{"compound": "HfTi3C2N2", "space_group": "C2/m", "method": "PBEsol", "volume [Å³/atom]": 10.2}